Simulation summary

AgHf [P4/nmm, no. 129]; PET-MAD (a learned potential that was trained on r²SCAN), at its own relaxed structure and not DFT's; volume 19.3 Å³ per atom